First-principles data

We ran rVV10 on YBr2Cl in P1 (on the lattice of ScBr2Cl) (remark: without LO-TO splitting) and found that its highest Γ-point phonon frequency is 278 cm^-1.
When K2SSbScTe3 in Pm is calculated with r²SCAN, the direction-averaged hole mass mh (harmonic mean) is 1.046 m0, the highest zone-center phonon frequency of the computed cell is 246.8 cm^-1 and the ΔE_mix vs. P2/m K2ScSbTe4 and P2/m K2ScSbS4 is 25.90 meV atom⁻¹.
When ordered Cd0.25Hg0.5Zn0.25S in Cm (-1% uniaxial strain along [100]) is calculated with HSE (remark: without LO-TO splitting), the highest Γ-point phonon frequency is 313 cm^-1.
We ran HSE on ordered CuGaS0.5Te1.5 in C2 (+5.4% shear strain between [100] and [010]) and found that its calculated Eg (direct) is 1.331 eV, its strain energy is 9.229 meV atom⁻¹ and its shear stress component is 2.168 GPa.
We ran DFT-LDA on CuHfZr2 in P4/mmm (+0.8% biaxial strain in the (001) plane) and found that its N(E) within ~0.2 eV of EF is 0.818 states/eV per atom, its Fermi velocity averaged over the Fermi surface is 3.056 10⁵ m/s, its strain energy is 1.009 meV atom⁻¹ and its mean in-plane normal stress in the tension-positive convention is 1.029 GPa.
We ran MS-B86bl on ordered Ba0.5Sr0.5Cd2InGa in Amm2 and found that its volume is 26 Å3/atom.
When ordered InAs0.25P0.75 in Cm is calculated with GGA-PBEsol (remark: without LO-TO splitting), the highest Γ-point phonon frequency is 318 cm^-1.
We ran r²SCAN on PbS2 in I4/mcm and found that its theoretical density is 6.304 g/cc, its mean NN distance is 2.418 Å, its a-axis length is 6.154 Å, its length of lattice vector c is 7.549 Å and its average distance between each S atom and its closest neighbour is 2.078 Å.